DFT results

Within LC-ωPBE-D3(BJ)/SMD//B3LYP-D4 with no outer waters, the aqueous equilibrium [Hf(OH)4(H2O)2] + C6H6O3 ⇌ [Hf(C6H5O3)(OH)3(H2O)] + 2 H2O (ligand, in any protonation state: maltolate) (remark: not checked against measurements, and ωB97M-V/SMD's mean absolute error on binding constants is 9.3 log units) is found to have a log10(Keq) at T = 25 °C of 9.1.
Dissolved Ir in WSi2 (I4/mmm) (rich limits set by the pure elements or spontaneous vacancies, ignoring other compounds) was studied in RPBE on r²SCAN geometries (remark: the same calculation in r2SCAN missed its lab check; may not be converged with the cell's size; this route is in doubt), where its W-rich equilibrium activation enthalpy of diffusion via V_W, with its most stable site as the zero of energy equals 8.77 eV, its Q (V_Si mechanism, equilibrium, W-rich, from the most stable site) equals 2.46 eV, its Q (V_W mechanism, equilibrium, Si-rich, from the most stable site) equals 7.86 eV and its Si-rich equilibrium activation enthalpy of diffusion via V_Si, with its most stable site as the zero of energy equals 4.28 eV.